GaN, Mn_Ga-In_Ga complex, charge -1, spin 5/2, about Cs symmetry, nucleus: Ga with 4 N at 1.90 to 1.97 Å, 3.17 Å from the atom with the most spin / PBEsol on HSE06 geometries / ⁶⁹Ga quadrupolar coupling constant C_Q: -12.3 MHz / local spin population from Voronoi analysis: 0.010 electrons
AlN, Y_Al-Li_Al complex, charge -2, atom: Y with 5 N at 2.08 to 2.74 Å, part of the defect / PBEsol ΔSCF on r²SCAN geometries (remark: such values missed their lab check, which had only other elements) / Y 3d XPS chemical shift vs. Y on the Al site (q = 0): -1.25 eV
elementary step CH₃OH* → CH₃* + OH* on Mo(321) at an I precoverage of 6.3 nm⁻², slab cell with a surface area of 1.11 nm² / RPBE//rev-vdW-DF2 (remark: a structure isn't fully relaxed; the program warned about an electronic state) / energy barrier for the surface reaction from the adsorbed initial state: 1.50 eV / reverse barrier height, E_b,rev, from products at infinite separation on the surface: 2.57 eV / apparent activation barrier, referenced to the gas-phase reactant: 1.50 eV / transition-state destabilisation relative to the clean surface, both energies referenced to the gas (positive = less stable): 1.21 eV
amorphous multicomponent oxide with In, Ga and Zn cations in a mole ratio of 3:1:1, In atom (bonded to 5 O and 1 H; to 6 O without the defect; 1.85 Å from the defect) at an O vacancy with one H 2.9 Å away (charge -1; as H on metal; the missing O was bonded to 2 In, 1 Ga and 1 Zn; the metals nearest to the vacant site are In at 1.4 Å, Ga at 1.7 Å, In at 2.5 Å, Zn at 2.5 Å and In at 3.6 Å) / LAK on r²SCAN geometries (remark: such values missed their lab check, which had only other elements; a learned potential made the glass; metals trap two of the electrons, and in HSE06 such forms are almost never as stable as charge +1) / ¹¹⁵In quadrupolar coupling constant C_Q: 185 MHz
Bi substituting for Al at the Σ9 (221)[1-10] symmetric tilt grain boundary in fcc Al, 80-site bicrystal, 5.6 Å wide at its narrowest, GBs every 14 Å, one Bi atom per 0.48 nm² of GB, strained along the GB normal at 0 K with lateral lattice constants fixed, ε = 0 at the pristine bicrystal length, positive = tensile / DFT (r2SCAN) (remark: a rearranged structure's, as it has already given way in part) / normal stress under 24% tensile strain: 6.5 GPa
AuAl₂ (space group Fm-3m), vanadium diffusion via vacancies, substitutional on the Al site, paired with an Al vacancy, chemical potentials limited by the elemental phases or spontaneous vacancy formation, competing compounds neglected / optB86b-vdW on r²SCAN geometries (remark: the same calculation in r2SCAN missed its lab check; diffusion in real samples may be far faster) / E_a for diffusion, equilibrium c_v, Au-rich: 1.94 eV / E_a for diffusion, equilibrium c_v, Al-rich: 2.60 eV
amorphous multicomponent oxide with In, Ga and Zn cations in a mole ratio of 1:4:1, Ga atom (bonded to 5 O at 1.84 to 2.22 Å), melt-quench model no. 4, without defects / LAK on r²SCAN geometries (remark: such values missed their lab check; a learned potential made the glass) / NQCC C_Q for Ga-71: -6.7 MHz
α-quartz SiO2(10-10) with 7.6 vicinal silanols per nm², after adsorbing 4.6 HF per nm², removal of one surface atom as SiF4(g), 1.31 nm² cell / RPBE//r²SCAN+rVV10 (remark: not checked against measurements; an upper bound) / lowest-energy removal cost among the sites examined, any ligands taken off the surface: 2.37 eV
ZrN (100) surface, bare before adsorption, with 9.5 × 10¹⁴ I atoms/cm² adsorbed, removal of one surface atom as ZrI4(g), 0.84 nm² slab cell / rev-vdW-DF2//r²SCAN+rVV10 (remark: not checked against measurements; an upper bound) / lowest-energy removal cost among the sites examined, any ligands taken off the surface: 0.01 eV
IrSi (space group Pnma), Rh diffusion via vacancies, initial Rh substitution on the Si sublattice with an Si vacancy, most stable pair places Rh on an Ir site, setting b < a < c / DFT (r2SCAN) (remark: this method missed its lab check; an upper bound) / extrinsic diffusion activation energy (fixed vacancy concentration): 0.26 eV
(Sr, Hf) co-doped layered hexagonal GaN with 12.5% Sr and 12.5% Hf on the cation sites, layers held flat, stress-free, Ga₃₆Sr₆Hf₆N₄₈ SQS supercell, one configuration / DFT (r2SCAN) (remark: not checked against measurements) / relative energy (wurtzite phase = 0): 334.8 meV per formula unit
hydroxylated α-Al2O3(0001), with 15.3 bridging OH per nm², reaction O-AlMeCl* + O3 → O-AlCl(OOOMe)* (oxidant's insertion; following O-H* + AlMe2Cl → O-AlMeCl* + CH4; the grafted Al is bonded to one O and two OH of the surface), 1.37 nm² cell / r²SCAN+rVV10 (remark: its electronic state is in doubt; the saddle covers only a later part of the step) / ΔZPE‡ from the initial state of the path: 0.02 eV
anatase TiO₂:Be,Sb (1 Be and 2 Sb at Ti sites, 16-formula-unit cell), minimum-energy configuration among those examined, no residual stress, sp. gr. P1, anatase parent-cell axes (a ≤ b), monodomain at constant strain and 0 K / r²SCAN+rVV10 with PBEsol's Born charges and ε∞ (remark: this method missed its lab check; the cell is polar, so this may be a frozen ferroelectric's response) / directionally averaged static relative permittivity ε_r: 36.8 / static dielectric constant along a: 49.9 / b-axis static dielectric constant: 38.9 / static k value in the c direction: 21.7
bixbyite In₂O₃, W_In-N_O complex, charge +2, C1 symmetry, local vibrational mode: the 6th highest of 6, mostly of atoms other than the defect's N, in a phonon gap / DFT (r2SCAN) (remark: may lie within the host's longitudinal optical band) / mode kinetic energy fraction on O at 2.73 Å from the defect's N: 0.10 / mode kinetic energy fraction on O at 2.87 Å from the defect's N: 0.09 / fraction of the mode's kinetic energy on a nearby In atom: 0.09 / fraction of the mode's kinetic energy localized on the defect's N atom: 0.09 / mode kinetic energy fraction on In at 2.39 Å from the defect's N: 0.06 / mode kinetic energy fraction on O at 2.65 Å from the defect's N: 0.05
amorphous In-Zn mixed oxide with a molar In-to-Zn ratio of 1:5, O atom (neighbours Zn at 2.00 Å (which has 5 O), Zn at 2.01 Å (4 O), Zn at 2.11 Å (5 O), Zn at 2.12 Å (4 O), In at 2.24 Å (6 O); 3.9 Å from the defect) at interstitial H (charge -1; as H on metal; nearest metals Zn at 1.6 Å, Zn at 1.7 Å, Zn at 2.9 Å, Zn at 3.2 Å and Zn at 3.2 Å) / r²SCAN ΔSCF (remark: not checked against measurements; a learned potential made the glass; usually not the lowest form at this charge; includes a lasting rearrangement of the glass; without the cell's charged background, about 0.2 eV higher per unit of positive charge) / O 1s core-level shift (CLS) from the mean O binding energy in the pristine film: -0.17 eV
reaction Rh(Cp)* + O* → Rh* + cyclo[CH(O)CHCHCHCH]* on Rh(100) / rev-vdW-DF2 (remark: this method puts whole depositions too far uphill) / energy of reaction with all species adsorbed separately: 0.36 eV